{"compound": "tetragonal In₂Pt₂Ba", "space_group": "I4/mmm", "method": "r2SCAN", "formation energy [eV per atom]": -0.79}
{"compound": "monoclinic In₂BaO₄", "space_group": "P2₁/m", "method": "r2SCAN", "hole mass (at 2° from a) [m_e]": 1.4, "hole mass (along b) [m_e]": 3.5, "hole mass (at 2° from the normal to the ab plane) [m_e]": 8.3}
{"compound": "monoclinic SnAlSr₂", "space_group": "P2₁/m", "method": "r2SCAN", "reflectance (450 nm) [%]": 44, "reflectance (550 nm) [%]": 42, "reflectance (633 nm) [%]": 45, "reflectance (650 nm) [%]": 46}
{"compound": "monoclinic Ga₃Cu₂Hf₂", "space_group": "C2/m", "method": "r2SCAN", "absorption of a small sphere in water (400 to 700 nm) [μm²/μm³]": 13, "absorption of a small sphere in water (700 to 1350 nm) [μm²/μm³]": 5.2}
{"compound": "Rb2CdP2S6", "space_group": "P21/c", "method": "r2SCAN+SOC", "valence spin splitting [meV]": 0.00, "valence spin splitting coefficient α [eV Å]": 0.00, "conduction spin splitting [meV]": 0.00, "conduction spin splitting coefficient α [eV Å]": 0.00}
{"compound": "orthorhombic FeMnAc₂O₆", "space_group": "Cmmm", "method": "r2SCAN+U", "electrons per atom (filled shells, Ac 5f)": 0.4, "band centre from the valence band top (filled shells, Ac 5f) [eV]": -3.89, "electrons per atom (filled shells, O 2p)": 4.9, "band centre from the valence band top (filled shells, O 2p) [eV]": -3.81}
{"compound": "monoclinic Al₃GaW₃Ge₂", "space_group": "C2", "method": "r2SCAN", "permittivity at 633 nm (ε1)": 13, "permittivity at 633 nm (ε2)": 17}
{"compound": "orthorhombic AuMnAgO₄", "space_group": "Imma", "method": "r2SCAN+U", "gap slope with pressure [meV/GPa]": 16.0, "calculated gap slope with log volume [eV]": -2.05, "calculated least direct gap slope with log volume [eV]": -2.04, "log moment slope with log volume": 0.47, "hydrostatic bulk modulus [GPa]": 127}
{"compound": "orthorhombic Ga₂AgY₆", "space_group": "Immm", "method": "r2SCAN", "width of hyperbolic range [eV]": 0.00, "mean interband ε2 from 800 to 2500 nm": 37}
{"compound": "monoclinic PtTe₂Se₂", "space_group": "C2/m", "method": "r2SCAN+rVV10", "plasma frequency [eV]": 2.17, "rms Fermi velocity [×10⁵ m/s]": 4.72, "resistivity times mean free path [×10⁻¹⁶ Ω m²]": 52.7, "lowest plasma frequency [eV]": 1.53, "highest plasma frequency [eV]": 2.44, "resistivity times mean free path along best axis [×10⁻¹⁶ Ω m²]": 42.2}
{"compound": "orthorhombic PdIrNb", "space_group": "Cmcm", "method": "r2SCAN", "nearest neighbours (Pd–Pd) [Å]": 2.71, "nearest neighbours (Nb–Ir) [Å]": 2.72}
{"compound": "monoclinic Mg₃Fr₂H₈", "space_group": "C2/m", "method": "r2SCAN", "electron mass (at 12° from [10−1]) [m_e]": 0.41, "electron mass (along b) [m_e]": 0.48, "electron mass (at 29° from the normal to the ab plane) [m_e]": 0.50}